compound, space group, system, functional, remark, result
Cs4KNaAs2, P-6m2, -, MS1, doubtful, hole mass (harmonic mean over directions) 2.586 m_e
SnGe2SiS8, P2, -, r2SCAN, doubtful, hole mass (harmonic mean over directions) 1.417 m_e
Hg2MgZnSe4, I-4, -, HSE12s, -, hole mass (harmonic mean over directions) 0.369 m_e
LaH2Cl, R-3m, "sheet, 2 layers", rVV10, -, hole mass (harmonic mean over directions) 0.377 m_e
Zn2GaPN4, I-4, -, vdW-DF2, -, hole mass (harmonic mean over directions) 1.074 m_e
Mg4SnGeO8, Cm, -, r2SCAN, doubtful, hole mass (harmonic mean over directions) 2.086 m_e
SbSeCl, P2_1/m, -, PBEsol+D3(BJ), -, hole mass (harmonic mean over directions) 0.876 m_e
CrPS3Te, C2/m, "2D slab, 1L", mTASK, -, hole mass (harmonic mean over directions) 1.905 m_e; largest spin moment on one atom 3.448 μB
Sn2PtS6, C2/m, -, r2SCAN+D3(BJ), -, hole mass (harmonic mean over directions) 0.866 m_e
chalcopyrite CdSiAs2, -, -, r2SCAN, -, hole mass (harmonic mean over directions) 0.160 m_e
Sb4STe5, Cm, "sheet, 2 layers", rVV10, doubtful: the gap is so narrow that the bands may be inverted, hole mass (harmonic mean over directions) 0.290 m_e
MgGa2SeSTe2, P1, -, PBEsol, doubtful, hole mass (harmonic mean over directions) 0.719 m_e